DFT results

| formula | symmetry | system | theory | remark | result |
|---|---|---|---|---|---|
| hexagonal IrLaZn | P-6m2, hexagonal | (11-20) surface plane, 10.8-Å-thick slab | DFT-PBEsol | - | WF 3.5 eV |
| tetragonal Ba2Bi5Ga | I4mm, tetragonal | Pb(Bi) defect (12-fold site), substituted fraction x = 1/20 | TM | doubtful | average DOS within approximately ±0.4 eV of the Fermi level 0.487 states/eV per atom |